DFT results

Compound; Symmetry; Case; Method; Remark; Result
2-atom cobalt cluster supported on bare β-Mo2N(001); -; most favorable adsorption geometry found, cluster unreacted with the surface; r2SCAN+rVV10; "this method missed its lab check; rests on an intact structure that is metastable against reacting with the surface; the slab's magnetism may be an artefact; its magnetic state differs between methods; the reference is hcp Co, though this method puts fcc lower"; formation energy per atom with respect to bulk metal 1.15 eV
isolated system of two neutral nickel atoms; -; lowest potential curve found, separated-atom asymptote set to zero; scalar-relativistic ωB97M-V; not checked against measurements; "V(r = 1.2 Å) 27.21 eV; V(r = 1.3 Å) 16.16 eV; V(r = 1.4 Å) 9.215 eV; V(r = 1.5 Å) 4.956 eV; V(r = 1.6 Å) 2.283 eV; V(r = 1.8 Å) -0.190 eV"
Ni(dmap)2 + H → Ni(CH3N(CH3)CH2C(CH3)O)(dmap) + H2 abstraction channel in the gas phase; -; dmap: 1-dimethylamino-2-propoxide; transition-state theory with Eckart tunneling on PW6B95-D3(BJ)//ωB97X-D3(BJ); not checked against measurements; "log10 k at 100 °C (high-pressure limit, k in cm³ molecule⁻¹ s⁻¹) -9.9; log10 k at 200 °C (high-pressure limit, k in cm³ molecule⁻¹ s⁻¹) -9.9; log10 k at 300 °C (high-pressure limit, k in cm³ molecule⁻¹ s⁻¹) -9.9; log10 k at 400 °C (high-pressure limit, k in cm³ molecule⁻¹ s⁻¹) -9.9"
zinc-blende AsB; -; Ge substitutional on As (GeAs), each chemical potential set to the energy per atom of the pure element; rev-vdW-DF2 with HSE06 band edges; not checked against measurements; "midgap formation energy 0.58 eV; most stable charge state with the Fermi level at midgap -1 e"
the CsCl-type NiAl(110) / C54 TiSi2(001) junction; -; listed from the bottom up, matched at 8:5 surface cells, strained by up to 1.9%, each crystal's close-packed rows turned from the last one's by 24°, with a the shortest axis and c the longest; PBEsol + Landauer transport; "the same calculation in r2SCAN missed its lab check on sharp joins of pure metals; an idealized interface"; "RA product 2.68 fΩ m²; mode-averaged reflection probability of electrons injected from the bottom NiAl electrode 75.9 %; mean electron reflection probability, upper TiSi2 side 55.2 %; G/A (Landauer) 0.2444 ×10¹⁵ S/m²"
adsorbed SiBrCH3 on Si-terminated NbSi2(10-12); -; -; rev-vdW-DF2; -; "net charge of the adsorbed species by Bader analysis -0.13 e; work-function difference between the surface with and without the adsorbate, one adsorbate per 1.53 nm² -0.33 eV; top harmonic vibrational frequency of the adsorbed species 3030 cm⁻¹"
zircon-type HfO4Si; -; oxygen–silicon divacancy (VO–VSi), charge -1, spin 1/2, about C1 symmetry, nucleus: Hf with 8 O at 1.92 to 2.37 Å, 4.48 Å from the atom with the most spin; DD-PBE0 on HSE06 geometries; "this charge is never the stable one; the isotropic part lacks core polarization"; "¹⁷⁷Hf isotropic hyperfine parameter a_iso 5.31 MHz; axial hyperfine constant b of hafnium-177 with A∥ = a + 2b 0.61 MHz"
alpha-Al2O3; R-3c, No. 167; Sb substitutional on Al (SbAl), charge 0, atom: Sb with 6 O at 2.12 to 2.25 Å, part of the defect; PBEsol ΔSCF on r2SCAN geometries; such values missed their lab check, which had only other elements; Sb 3d XPS chemical shift vs. Sb on the Al site (q = +2) -2.66 eV
CW; P-6m2, No. 187; random distribution of S on the C sublattice, 24% of C sites, equivalent to 11.8 per 100 total lattice sites; DFT (PBEsol); -; electronic density of states at the Fermi energy, N(EF) 0.29 states/(eV atom)
CF4 on Rh(211); -; -; rev-vdW-DF2; this method missed its lab check; "adsorption energy (negative values indicate binding) -0.18 eV; formation energy E_f with respect to gaseous HF, CH4 and H2 2.33 eV"
4-layer WS2 with AbA BcB CbC BaB stacking; -; stacking listed bottom to top, anions in uppercase; HSE06 on r2SCAN+rVV10 geometries; not checked against measurements; "valence band edge Ev at the zone centre relative to the vacuum above the top surface -5.607 eV; wavefunction weight on layer 1 from the bottom at the valence band edge Ev 8 %; wavefunction weight on layer 2 from the bottom at the valence band edge Ev 36 %; wavefunction weight on layer 3 from the bottom at the valence band edge Ev 42 %; wavefunction weight on layer 4 from the bottom at the valence band edge Ev 14 %; conduction band edge at K with respect to the vacuum level above the slab -3.898 eV"
organosilicate glass (SiCOH) with CH3/Si = 1/3 (Si30C10O55H30 model); -; one NH3 molecule, at the bottleneck in one periodic cell, closest contact 1.85 Å between H of the gas and O of the glass, opening centred 2.13 Å from the nearest atom of the undisturbed structure; r2SCAN+rVV10; "not checked against measurements; the glass is a bond-switching model; what the saddle joins is unconfirmed; a lower path may be missing; the top is approximate, as no saddle converged"; "permeation energy barrier ΔE_perm (top of the easiest pathway through the glass, with the free gas as zero) 0.08 eV; bottleneck energy of the easiest diffusion path through the glass, relative to the most stable site 0.54 eV; zero-point energy correction to the permeation barrier 0.09 eV"
gaseous BMe2(SMe); -; name: (methanethiolato)dimethylborane; binary-encounter-Bethe (BEB) theory on Hartree-Fock orbitals with an ωB97M-V threshold; not checked against measurements; "total electron-impact ionization cross section at 70 eV 14.2 Å²; total electron-impact ionization cross section at 100 eV 13.6 Å²; total electron-impact ionization cross section at 200 eV 10.6 Å²; total electron-impact ionization cross section at 500 eV 6.07 Å²; total electron-impact ionization cross section at 1000 eV 3.65 Å²"
Ca2MgPt2; Immm, No. 71; -; r2SCAN + Boltzmann transport; this method missed its lab check; "a-axis electron mean free path at 295 K, ρλ/ρph 16.1 nm; electron mean free path λ along b at 295 K, from the ρλ product and the phonon-limited resistivity 15.2 nm; λc at 295 K, electron mean free path from (ρλ)_c/ρph,c 16.0 nm; current-weighted electron MFP along a at 295 K 17.3 nm; current-weighted average electronic mean free path in the b direction at 295 K 16.7 nm; c-axis electron mean free path at 295 K (current-weighted average) 17.9 nm"
a-SiO2 surface with OH coverage of 4.1 nm⁻²; -; etch step (*O)3SiF + MeOH(g) → (*O)2SiF(OCH3) + *OH (MeOH breaking the Si-O back bond), cleavage of the 1.63 Å bond of the Si initially coordinated by F at 1.58 Å and O at 1.60, 1.61 and 1.63 Å, cell area 1.45 nm²; r2SCAN+rVV10; "one patch of a glass that a learned potential made; one site of one small amorphous model; the reference surface relaxed to a lower form; the surface is metastable, as it has a lower form"; "highest occupied level of the slab relative to the vacuum level before reaction -8.31 eV; energy of the lowest unoccupied state of the initial slab, referenced to vacuum -2.09 eV; change Δp in the outward component of the cell's electric dipole moment from the starting surface to the activated complex 0.09 e Å"
β-N4Si3; P6_3/m, No. 176; Sb substitutional on N (SbN), N site surrounded by 3 Si atoms averaging 1.74 Å away, m_tot(q = 0) = 0 μB, m_tot(q = -1) = 1 μB; hybrid DFT (HSE06); "it has rearranged away from the named sites; one charge is never the lowest (negative U); the carrier changes its orbital on the way; from an extrapolated curve; such barriers missed their lab check, and real ones can be far lower"; classical electron-capture energy barrier from the crossing of the configuration-coordinate curves, initial charge 0 0.06 eV
alpha-Ge; -; C substitutional next to a H interstitial defect (C(Ge)–H(i)), total magnetic moment 1 μB for q = 0 and 0 μB for q = -1, metastable configuration at q = 0; DD-r2SCAN + one-dimensional multiphonon theory with HSE06 coupling; "it has rearranged away from the named sites; from an extrapolated curve; such values missed their lab check badly, and real capture can be far faster"; electron-capture cross section of the 0 charge state at 300 K, direct multiphonon process 2.8e-15 cm²
Pca2₁ HfO2 with 3.12% Ca on cation sites, compensated by vacancies on 1.56% of O sites; -; ε = -2% (biaxial), (001) film, Hf31CaO63 SQS supercell, uniform P reversal along the tetragonal-mediated path; DFT (PBEsol); "the same calculation in r2SCAN+rVV10 missed its lab check; real films switch at far lower fields"; "intrinsic coercive field from max. dE/dP along the path, forward switching 14.1 MV/cm; intrinsic switching field from the maximum slope of the energy path, backward 11.7 MV/cm"
melt-quenched amorphous InGaZnO4 (quench rate 270 K/ps); -; "O atom (bonded to 2 In and 1 Ga; 3.56 Å from the defect) at interstitial H (charge -1; as H on metal; nearest metals Zn at 1.6 Å, In at 1.8 Å, Ga at 2.5 Å, Zn at 3.0 Å and In at 3.2 Å)"; DFT (r2SCAN); "not checked against measurements; a learned potential made the glass; usually not the lowest form at this charge; without the cell's charged background, about 0.2 eV higher per unit of positive charge; with the core hole its sign may differ"; "initial-state contribution to the O 1s binding energy shift from the average over O atoms in the defect-free film 0.15 eV; O 1s binding energy shift in the initial-state approximation, relative to the same atom without the defect -0.06 eV"
(Ca, H) co-doped anatase TiO2 (1 Ca_Ti + 2 H_i in 16 f.u.); -; energetically preferred among sampled configurations, mechanically free, C2 structure, axes a ≤ b of the anatase parent cell; DFT (PBEsol); not checked against measurements; "unit-cell edge length a 3.786 Å; lattice parameter b 3.786 Å; c-axis lattice constant 9.789 Å; Vf.u. 35.08 Å3; maximum absolute deviation of the lattice angles α, β, γ from 90° 0.3 °"
otherwise H-covered Si(001)-2×1; -; "reaction SiH2Cl2(g) → SiH2Cl* + Cl* (dissociative adsorption; SiH2Cl goes to the Si atom and Cl to the Sb atom) at the two atoms of one dimer (bare Si and bare Sb), 2.36 nm² cell"; r2SCAN+rVV10; "other bonds change too; the surface rearranged as it relaxed"; "TS distance between the two Si atoms that become bonded 2.37 Å; TS distance between the Cl and Sb atoms that become bonded 3.27 Å; transition-state interatomic distance of the Si–Cl bond broken in the reaction 2.50 Å; lower bound on ν_imag at the transition state 236 cm⁻¹"
dimerized Si0.5Ge0.5(100)-(2×1) with all dimer atoms singly capped by hydrogen; -; "etch step (*Si)2SiF2 + HF(g) → (*Si)SiF3 + *SiH (HF breaking the Si-Si back bond; once the site has reacted with 1 HF), initial coordination shell of Si: two F at 1.60 and 1.61 Å, two Si at 2.34 and 2.35 Å, rupture of the 2.35 Å bond, supercell area 1.22 nm²"; HSE06-D3(BJ)//r2SCAN+rVV10; "not checked against measurements; one random arrangement of the alloy"; "E_ads of the reactant (negative if bound) -0.26 eV; reaction energy ΔEr (product relative to isolated reactants) -1.08 eV"
an O vacancy in amorphous In-Ga-Zn oxide (In:Ga:Zn = 3:1:2); -; -; HSE06 (relaxed in HSE06); "a learned potential made the glass; not checked against measurements; the RPA puts such levels lower in energy; leaves out sites that trap nothing; some of its traps are shallow in r2SCAN, and may ionise in a larger cell"; "site-to-site variation (standard deviation) of the +2/0 defect level 0.29 eV; transition energy E(+2/0), standard deviation over sites, after any downhill jump in each charge state 0.31 eV; site-to-site spread (SD) of the +2/0 CTL, both charge states held at one site 0.34 eV"
amorphous In-Ga oxide (In:Ga = 1:5); -; "O atom (bonded to 1 In and 2 Ga; 3.71 Å from the defect) at an O vacancy (charge 0; the missing O was bonded to 1 In and 3 Ga; nearest metals Ga at 1.3 Å, In at 2.2 Å, Ga at 2.4 Å, Ga at 3.0 Å and In at 3.5 Å)"; DFT (r2SCAN); "such values missed their lab check; a learned potential made the glass"; "¹⁷O quadrupole coupling constant (C_Q) 5.95 MHz; asymmetry parameter of the nuclear quadrupole interaction 0.19"
interstitial Rh in amorphous Ru72B28; -; initially placed in the largest voids and relaxed, averaged over sites; PBEsol on r2SCAN geometries; "the same calculation in r2SCAN missed its lab check; a learned potential made the glass; other atoms move most in some hops; single hops understate the barrier to diffusion"; minimum single-hop barrier 1.60 eV
adsorbate-free hexagonal La2O3(0001) surface; -; reaction La* + Al(CH3)3(g) → [1 Al in La's place]* + La(CH3)3(g) at a top La atom (originally bonded to 6 O), 1.20 nm² slab cell; r2SCAN+rVV10; not checked against measurements; calculated reaction energy of the conversion reaction 4.03 eV
monoclinic β polymorph of Ga2O3 (C2/m) with Ga-site Nb doping (site fraction 4.17%, dopant density 1.6×10²¹/cm³); -; periodically repeated neutral dopants, site with 6 O neighbors and point symmetry m, r2SCAN lattice constants of the pristine host, no SOC; LAK on r2SCAN geometries; "not checked against measurements; dopant states pin the Fermi level, so the carrier count is an estimate"; "calculated mean energy of the majority-spin Nb d level in the gap (above the valence band edge) 3.37 eV; calculated bottom of the majority-spin Nb d level in the gap (above the valence band edge) 3.32 eV; calculated top of the majority-spin Nb d level in the gap (above the valence band edge) 3.41 eV; filling of the majority-spin Nb d level in the gap 100 %; share on Nb of the majority-spin Nb d level in the gap 82 %"
H-covered Si(110) surface, apart from the reacting sites; -; reaction BCl3(g) → BCl2* + Cl* (dissociative adsorption) at two bonded surface atoms (bare Si and bare Si), in-plane supercell area 1.25 nm²; transition-state theory on HSE06-D3(BJ)//r2SCAN+rVV10; "r2SCAN+rVV10 missed its lab check on barriers; a barrierless path may exist"; "lg(k/s⁻¹), adsorbed state → TS, at 800 °C 11.9; lg(k/s⁻¹), adsorbed state → TS, at 1000 °C 11.9"
SiHI3* → SiHI2* + I* on the Si-terminated (10-11) surface of hexagonal MoSi2; -; -; harmonic transition-state theory on RPBE//rev-vdW-DF2; "the surface itself rearranges; an adsorbate has partly split; the saddle is mainly another motion than the bond's breaking; further bonds break past the saddle"; log10 of the reverse reaction rate per site in s⁻¹ at unit coverages and 300 °C 2.3
OH⁻-induced Si–H bond rupture in SiH(SiH3)2-H (a molecular model of silicon) in aqueous media; -; no further explicit waters, etchant at 1 mol/L, associative path; PBE0-D3(BJ)/SMD//B3LYP-D4; "this method missed its lab check; with so few waters the separated reactants lie too high, so the etchant seems too reactive"; "Gibbs free energy barrier at 25 °C (largest rise from the reactants or any preceding minimum) 40.3 kJ mol⁻¹; per-bond log10 TST rate (rate in s⁻¹) for 1 M etchant at T = 25 °C 5.7"
H3O⁺-promoted hydrolysis of the Si–N bond of the Si3N4 model cluster Si(NH2)2(OH)-NH2 in water; -; microsolvated by 3 extra waters, 1 mol/L etchant, associative route, not the most favorable path found; r2SCAN-D4/SMD//B3LYP-D4; "this method missed its lab check; a structure keeps a stray imaginary mode; ωB97M-V's Si-N barriers are far below those from measured etch rates"; Gibbs free energy barrier at 25 °C (largest rise from the reactants or any preceding minimum) 34.2 kJ mol⁻¹
hydroxylated β-Ga2O3(010), with 5.8 terminal OH and 5.8 bridging OH per nm²; -; reaction O-H* + Sn(tBu)(NMe2)3 → O-Sn(tBu)(NMe2)2* + HNMe2 (first ligand exchange), 1.37 nm² cell; r2SCAN+rVV10; "this method missed its lab check on barriers; other bonds change too"; "activation energy from the adsorbed state 0.12 eV; apparent barrier referenced to separated reactants -1.30 eV; barrier for the back reaction of the adsorbed products 0.19 eV"